DFT results

| Compound | Symmetry | System | Functional | Result |
|---|---|---|---|---|
| NaAgSe | P4/nmm | -0.75% biaxial strain in the (001) plane | DFT-LDA | E_strain 0.614 meV per atom; average in-plane stress (tensile positive) -0.570 GPa |
| cubic Lu2AgTl | Fm-3m, #225 | pressurized to 1.5 GPa | optB88-vdW | density of states N(E) averaged over approximately E_F ± 0.2 eV 0.716 states/eV per atom; mean carrier speed at the Fermi energy 2.795 10⁵ m/s |
| trigonal BiGa4AlN6 | P3m1, #156 | - | GGA-PBE | calculated density 6.449 g/cc; ⟨d_NN⟩ 1.989 Å; unit-cell parameter a 3.263 Å; unit-cell parameter c 16.72 Å; average distance from the Bi site to its 4 nearest neighbors 2.369 Å |
| rhombohedral BePb3S3Se | R3m, #160 | - | GGA-PBEsol | formation enthalpy -0.39 eV/atom |
| trigonal PbGe | P-3m1, #164 | - | GGA-PBE | lowest zone-centre optic mode frequency (negative when imaginary) 14.06 cm⁻¹ |
| tetragonal barium indium niobate | P4/mmm, #123 | pressurized to 12 GPa | revPBE | calculated band gap E_g 0.00 eV |
| RbCaClI2 | P4/mmm | at 4 GPa | GGA-PBE | average electronic part of the relative permittivity 3.408; directionally averaged long-wavelength refractive index 1.846; optical birefringence (extraordinary minus ordinary) -0.082 |
| orthorhombic CaCuOS | Pmmm, #47 | pressurized to 15 GPa | GGA-PBEsol | volume per atom 13.9 Å3/atom |